Simulation summary

## tetragonal MoSi₂(110) ∥ 3C-SiC(111) (Si-terminated) coincidence interface with Cu on an Si site, one solute atom per 0.71 nm², matched at 4:9 surface cells, rotated by 0.1°, SiC strained by -2% and -2.3%
PBEsol results
remark: not checked against measurements; an idealized interface, with no sites tried inside the SiC
lowest segregation energy, referenced to a substitutional site in bulk MoSi₂ (negative values favour segregation): -0.19 eV

## W substituting for Mo at the (211) twin boundary in C11b MoSi₂, substituting for Mo 1.6 Å from the boundary plane, one solute atom per 0.85 nm²
r²SCAN results
remark: not checked against measurements
impurity segregation energy with respect to a substitutional lattice site in bulk MoSi₂ (negative if bound): 0.00 eV

## B on the Si site at the coincidence interface between tetragonal MoSi₂(110) and N-terminated TaN(0001) in the WC structure, one solute atom per 0.71 nm², matched at 4:9 surface cells, rotated by 0.1°, TaN strained by 2.8% and 2.5%
RPBE results
remark: not checked against measurements; an idealized interface, with no sites tried inside the TaN
lowest segregation energy, referenced to a substitutional site in bulk MoSi₂ (negative values favour segregation): -0.97 eV

## Mn substituting for Si at the coincidence interface of tetragonal MoSi2(110) with O-terminated α-quartz SiO2(0001), substituting on the most compressed Si site, one solute atom per 1.59 nm², matched at 9:7 surface cells, rotated by 19°, SiO2 strained by 4.4% and 4%
r²SCAN results
remark: not checked against measurements; an idealized interface, with no sites tried inside the SiO2; the partner has distorted
impurity segregation energy with respect to a substitutional lattice site in bulk MoSi₂ (negative if bound): 0.29 eV